Simulation summary

Calculations on double perovskite Cs2NaScCl6 (Fm-3m) with HSE06+D3 yield a magnetic moment of 0.00 μB per atom. Calculations on LuCsGeO4 (Pna21, orthorhombic) with r²SCAN yield a magnetic moment of 0.00 μB per atom. With r²SCAN, we obtain for Sr2CN2Cl2 (C2/m, monoclinic) a magnetic moment of 0.00 μB per atom. Calculations on MgAuIn4 intermetallic (P4/nbm, tetragonal) with r²SCAN yield a magnetic moment of 0.00 μB per atom. Calculations on HfGeTe (P4/nmm, tetragonal) with r²SCAN yield a magnetic moment of 0.00 μB per atom. Calculations on the cesium sodium gallium fluoride Cs2NaGaF6 (Fm-3m, cubic) with r²SCAN yield a magnetic moment of 0.00 μB per atom. Calculations on lead metavanadate (R3m, rhombohedral) with r²SCAN yield a magnetic moment of 0.00 μB per atom. Calculations on the cesium nickel sulfide CsNi2S2 (I4/mmm, tetragonal) with r²SCAN (remark: the magnetic order is undecided) yield a magnetic moment of 0.00 μB per atom.